Formula & Space group & System & Functional & Remark & Result \\
\hline
α-AlF3 & R-3c & Mo on Al's site & DD-RSH-CAM & - & distance from the Mo atom to its nearest neighbour, F (charge +3) 1.77 Å; displacement of the Mo atom from the lattice site (charge +3) 0.00 Å; distance from the Mo atom to its nearest neighbour, F (charge +2) 1.79 Å; displacement of the Mo atom from the lattice site (charge +2) 0.01 Å; distance from the Mo atom to its nearest neighbour, F (charge +1) 1.91 Å; displacement of the Mo atom from the lattice site (charge +1) 0.00 Å \\
rutile MgF2 & P42/mnm & interstitial Mo & r2SCAN meta-GGA & this charge state isn't settled & distance from the Mo atom to its nearest neighbour, F (charge +4) 1.95 Å; distance from the Mo atom to its nearest neighbour, F (charge +3) 2.01 Å; distance from the Mo atom to its nearest neighbour, F (charge +2) 2.08 Å; distance from the Mo atom to its nearest neighbour, F (charge +1) 2.16 Å; distance from the Mo atom to its nearest neighbour, F (charge 0) 2.21 Å; distance from the Mo atom to its nearest neighbour, F (charge -1) 2.26 Å \\